rhombohedral Ta₁₅K₂O₃₂ (space group R-3) by r²SCAN → formation energy from the elements -2.92 eV atom⁻¹
chalcopyrite-type NaPN₂(0 0 1) surface by r²SCAN → surface energy 1.87 J m⁻²
tetragonal SnPb₃ (space group P-4m2) by r2SCAN+rVV10 → crystal density 7.78 g/cm³, signed distance to the hull of all other phases (positive above) 207 meV per atom, atomization energy per atom 2.99 eV atom⁻¹, N(E_F) 0.19 per eV per atom
orthorhombic NbZrGe(1 0 1) surface (space group Pnma) by r²SCAN → vacuum work function 3.80 eV
orthorhombic Pb₂RuLa₅(1 1 0) surface (space group Pbam) by r2SCAN+rVV10 → surface energy 1.03 J m⁻²
LaMgNi3B (space group P6/mmm) by r2SCAN+rVV10 → average volume per atom 14.3 Å³ per atom
cubic Al₄As₃N (space group P-43m) by r²SCAN → energy cost of the most favourable interchange of two atoms of different species 3.95 eV
Tl2SrO4 (space group Pnma) by r²SCAN → calculated band gap E_g 0.46 eV
monoclinic La₂C₂F (space group C2/m) by r²SCAN → shear modulus G 31 GPa, E 81 GPa
trigonal Ta₂Mg₄O₉ (space group P3c1) by r²SCAN → shear modulus G 91 GPa, E 232 GPa
MnTi3Se8 (space group R-3m) by r2SCAN+rVV10 → average volume per atom 22.4 Å³ per atom
triclinic Pt₃GeC₃₂S₁₆F₄₈ (space group P-1) by r2SCAN+D4 → net magnetic moment μ 0.00 μB/atom